First-principles data

Q: What does DFT-PBEsol give for a neutral vacant gallium site (site 3 of 4) in triclinic In₄Ga₄As₃Sb₅ (space group P1) (32-atom cell, chemical potentials of the pure elements) (remark: doubtful)?
A: The E_form is 2.00 eV.

Q: What does DFT-r2SCAN give for a neutral Cu-on-Au antisite in AuCu3Zn4 (space group P4/mmm) (32-atom cell, from the pure elements)?
A: The E_form is 0.34 eV.